Within r²SCAN+rVV10, BeI4Zn (space group No. 23) is found to have a field gradient Vzz (Zn) of -1.02 ×10²¹ V/m², a field gradient's asymmetry (Zn) of 0.05, a quadrupole coupling size (Zn) of 3.01 MHz, a highest NQR line (Zn) of 0.901 MHz, a field gradient Vzz (Be) of 0.05 ×10²¹ V/m² and a field gradient's asymmetry (Be) of 0.14.
Within DFT (r2SCAN), InMoTi2 (space group No. 123) is found to have a field gradient Vzz (Ti) of 0.65 ×10²¹ V/m², a field gradient's asymmetry (Ti) of 0.00, a quadrupole coupling size (Ti) of 3.88 MHz, a highest NQR line (Ti) of 0.831 MHz, a field gradient Vzz (Mo) of 10.7 ×10²¹ V/m² and a field gradient's asymmetry (Mo) of 0.00.